Calculated properties

Task: estimate the GGA-PBEsol result for KNaI2 (R-3m).
Answer: bulk modulus 15 GPa

Task: estimate the PBE+D3(BJ) result for a sheet of Mg3CuCl8 (P2/m) (2 layers).
Answer: magnetic moment 0.1 μB per atom

Q: What does PET-OMat-S (machine-learned potential) give for a (110)-oriented MnCo3 surface (P4/mmm) (thickness t = 3.9 Å)?
A: The surface energy is 2.3 J/m².

Task: estimate the GGA-PBEsol result for N substituting for O (site 3 of 6) in Ga3AlO6 (Cm) (N doping level: 16.7%) (remark: doubtful: the moment doesn't fit the electron count, so bands are partly filled on this k-mesh).
Answer: net spin moment of the cell 0.667 μB and largest spin moment on one atom 0.270 μB

Q: What does LDA give for TiNbSi4 (F222)?
A: The density of states within about 0.4 eV of the Fermi level is 0.290 states/eV per atom.

Q: What does rev-vdW-DF2 give for a neutral Ge interstitial in GeBi4Te7 (P-3m1) (36-atom cell, from the pure elements) (remark: doubtful)?
A: The formation energy is 1.9 eV.

Q: What does GGA-PBEsol give for Ga substituting for Ge in Li2CaGeSO3 (Cm) (sublattice concentration 1/4)?
A: The lattice constant a is 6.860 Å, the lattice constant b is 7.101 Å, the lattice constant c is 5.231 Å, the mean distance from the doped site to its 3 nearest neighbours is 1.850 Å and the change in volume per atom is -0.212 %.

Task: estimate the r²SCAN result for Cr substituting for Pt in Sn2PtS5Se (P3m1) (sublattice concentration 1/4).
Answer: largest spin moment on one atom 3.027 μB

Task: estimate the GGA-PBEsol result for the (100) surface of RuNbO4 (Cmmm) (9.7 Å film).
Answer: work function 4.8 eV

Q: What does PET-OMat-S+D3(BJ) (machine-learned potential) give for the neutral Mo vacancy in 2H-moly disulfide (P63/mmc) (Mo-rich limit, 24-atom supercell)?
A: The formation energy is 6.7 eV.

Q: What does rev-vdW-DF2 give for TiCrC2 (R-3m)?
A: The density of states within about 0.4 eV of the Fermi level is 0.632 states/eV per atom.

Q: What does HSE give for a neutral O vacancy (next to 1 O, 1 Pb and 2 Ti) in PbTi3O8 (Cmmm) (24-atom cell)?
A: The theoretical widest gap near the Fermi level is 2.878 eV and the theoretical gap between filled and empty levels is 2.878 eV.

Q: What does GGA-PBEsol give for a (110)-oriented TiVSi4 surface (F222) (thickness t = 4.0 Å)?
A: The density of states within about 0.2 eV of the Fermi level is 0.670 states/eV per atom.

Q: What does PET-OMat-S (machine-learned potential) give for Ta2TiNbB4 (P2/m)?
A: The volume is 12 Å³ per atom.

Task: estimate the PW91 result for the (001) surface of IrPt4 (I4/m) (3.9 Å film).
Answer: work function 5.8 eV

Q: What does HSE give for a sheet of GeAsSe (Pnna) (1 layer)?
A: The theoretical smallest direct gap is 2.801 eV.

Task: estimate the r²SCAN+D3(BJ) result for a (110)-oriented half-Heusler LuAuSn surface (thickness t = 9.3 Å).
Answer: density of states within about 0.2 eV of the Fermi level 0.351 states/eV per atom

Task: estimate the HSE result for a substitutional Se impurity in elemental sulfur (P3221) (sublattice concentration 1/27).
Answer: theoretical widest gap near the Fermi level 3.429 eV and theoretical gap between filled and empty levels 3.429 eV
Measurements on undoped S (Fddd) find a band gap of 2.5 eV.

Task: estimate the GGA-PBEsol result for a sheet of Cr4SO3Br4.
Answer: largest spin moment on one atom 2.750 μB and energy of mixing from CrSBr and CrOBr as such sheets 85.39 meV/atom

Task: estimate the GGA-PBE result for the (100) surface of TaNiAl2 (I-4m2) (9.4 Å film).
Answer: theoretical band gap 0.0 eV

Task: estimate the PET-OMat-S (machine-learned potential) result for the neutral Al vacancy in fluorite-type platinum dialuminide (Pt-rich limit, 48-atom supercell).
Answer: formation energy 0.8 eV

Task: estimate the GGA-PBE result for the neutral La vacancy in LaIrIn5 (P4/mmm) (28 atoms per supercell, pure elements as reference).
Answer: formation energy 2.8 eV

Task: estimate the GGA-PBE result for a thin film exposing the (010) face of titanium monosilicide (approx. thickness 8 Å, Zr instead of the outermost Ti).
Answer: mean distance to the nearest neighbour 2.647 Å, height between the outermost atoms 7.016 Å and distance from a replaced site to the nearest atom of the rest of the film 2.662 Å

Task: estimate the GGA-PBEsol result for a (10-10)-oriented CoAu3Cu2Sn6 surface (P-3m1) (thickness t = 10.8 Å).
Answer: work function 4.3 eV